{"compound": "MoWSSe₃", "system": "two-dimensional crystal", "method": "r²SCAN", "remark": "doubtful: it includes the strain energy of another functional's geometry", "formation energy from the elements [eV atom⁻¹]": -0.73}
{"compound": "CrMgNaF₆", "space_group": "P321, no. 150", "method": "PBE+U", "max. atomic spin moment ms [Bohr magnetons]": 2.920}
{"compound": "Ga2Al2P3As", "space_group": "Cm", "system": "+0.5% uniaxial strain along [001]", "method": "HSE06@PBE", "computed band-gap energy [eV]": 1.94}
{"compound": "VTaO₅", "space_group": "P2₁/m, no. 11", "system": "-1% uniaxial deformation along [100]", "method": "r²SCAN", "avg. transverse strain εT [%]": 0.194}